{"compound": "the reaction Ru(cymene)* + O* → Ru* + cyclo[C(CH(CH3)2)CHCHC(CH3)(O)CHCH]* on Ru(10-11)", "system": "cymene: p-cymene", "method": "rev-vdW-DF2", "remark": "this method missed its lab check; the saddle is only one stage's, and another may be higher; DFT didn't follow the whole path", "activation barrier from the separately adsorbed reactants [eV]": 2.40}